At the HSE level, InCo2AsP (Fmm2) shows a density of states within about 0.2 eV of the Fermi level of 0.403 states/eV per atom.

At the WC level, CuSr (P6₃/mmc) shows a density of states within about 0.2 eV of the Fermi level of 0.522 states/eV per atom.

According to DFT-LDA, BiTe (F4̄3m) (remark: doubtful) has a density of states within about 0.2 eV of the Fermi level of 0.786 states/eV per atom and a mean Fermi velocity of 6.489 10⁵ m/s.

According to GGA-PBEsol, Al₄Ni₂NbTi (Pmm2) has a density of states within about 0.2 eV of the Fermi level of 0.704 states/eV per atom, a shear modulus (Hill average) of 49.31 GPa, a Young's modulus (Hill average) of 132.7 GPa, a Poisson's ratio (Hill average) of 0.345, a longitudinal speed of sound in a polycrystal of 6.242 km/s and a transverse speed of sound in a polycrystal of 3.036 km/s.

At the r²SCAN level, Pt5Au (Cmmm) (on the lattice of Pt5Ni) shows a density of states within about 0.2 eV of the Fermi level of 1.217 states/eV per atom.

At the HSE level, Ti₂CSn (Ama2) shows a density of states within about 0.2 eV of the Fermi level of 0.472 states/eV per atom.

According to BEEF-vdW, PbTaY (P4/nmm) has a density of states within about 0.2 eV of the Fermi level of 0.919 states/eV per atom.

According to HSE, Ni₃CoGeSi₃ (R3) (-1.5% (0001) biaxial strain) has a density of states within about 0.2 eV of the Fermi level of 0.191 states/eV per atom, an energy relative to the unstrained cell of 5.370 meV/atom and a mean in-plane stress, positive in tension of -4.948 GPa.

According to optB86b-vdW, NiTaSi₂ (Cmcm) has a density of states within about 0.2 eV of the Fermi level of 0.479 states/eV per atom.

At the DFT-LDA level, CuIn5 (P4/mmm) (-4.5% biaxial strain in the (100) plane, other dimensions held) shows a density of states within about 0.2 eV of the Fermi level of 0.415 states/eV per atom, an energy relative to the unstrained cell of 36.53 meV/atom and a mean in-plane stress, positive in tension of -6.904 GPa.

According to PBEsol+SOC, CoSn₂N₂ (I4/mmm) has a density of states within about 0.2 eV of the Fermi level of 0.653 states/eV per atom and a largest orbital moment on one atom, in size of 0.166 μB.

At the HSE level, Zn₂Ni₄TiGe (P4/mmm) shows a density of states within about 0.2 eV of the Fermi level of 0.330 states/eV per atom.

According to BEEF-vdW, Ca5Pb4Al (P4/mmm) (at 1 GPa) has a density of states within about 0.2 eV of the Fermi level of 0.399 states/eV per atom.

According to SG4, W₂B (I4/mcm) has a density of states within about 0.2 eV of the Fermi level of 0.579 states/eV per atom.

According to DFT-LDA, γ-SnCu₃ (pressure: 8 GPa) has a density of states within about 0.2 eV of the Fermi level of 0.203 states/eV per atom and a mean Fermi velocity of 12.70 10⁵ m/s.

According to GGA-PBEsol, WMnC₂ (P6₃/mmc) (in the MnWN₂ lattice) has a density of states within about 0.2 eV of the Fermi level of 0.513 states/eV per atom, a magnetocrystalline anisotropy (positive for an easy axis) of -0.019 meV/atom, a magnetocrystalline anisotropy per volume (positive for an easy axis) of -0.325 MJ/m³ and an orbital moment of the most magnetic element of -0.002 μB.

At the rev-vdW-DF2 level, AlNi₅Se₂ (I4/mmm) (+0.75% (001) biaxial strain) shows a density of states within about 0.2 eV of the Fermi level of 0.587 states/eV per atom, an energy relative to the unstrained cell of 0.728 meV/atom and a mean in-plane stress, positive in tension of 1.078 GPa.

According to WC, BaAu5 (P6/mmm) (remark: doubtful) has a density of states within about 0.2 eV of the Fermi level of 0.439 states/eV per atom.

At the GGA-PBEsol level, TaW7 (C2/m) (+1.6% uniaxial strain along [100], other dimensions held) shows a density of states within about 0.2 eV of the Fermi level of 0.394 states/eV per atom, an energy relative to the unstrained cell of 5.797 meV/atom and a uniaxial stress, positive in tension of 7.308 GPa.

According to r²SCAN, Ir₃Cr (P6₃/mmc) ([0001] axis strained by +2.25%, remaining dimensions unchanged) has a density of states within about 0.2 eV of the Fermi level of 0.752 states/eV per atom, a spin polarisation near the Fermi level of 33.88 % and a largest spin moment on one atom of 2.187 μB.

At the DFT-LDA level, YPd4Cu2Si (R-3m) (+1.5% biaxial strain in the (0001) plane) shows a density of states within about 0.2 eV of the Fermi level of 0.480 states/eV per atom.

According to optB88-vdW, PdNbSi (Imma) has a density of states within about 0.2 eV of the Fermi level of 0.595 states/eV per atom.

According to r²SCAN, MnFe3Co2Pd2 (Amm2) (at 15 GPa) has a density of states within about 0.2 eV of the Fermi level of 0.723 states/eV per atom, a spin polarisation near the Fermi level of -67.04 % and a largest spin moment on one atom of 3.375 μB.

At the SG4 level, AlHf₄C₂Se (P6̄m2) (-0.75% (0001) biaxial strain) shows a density of states within about 0.2 eV of the Fermi level of 0.201 states/eV per atom, an energy relative to the unstrained cell of 1.929 meV/atom and a mean in-plane stress, positive in tension of -2.543 GPa.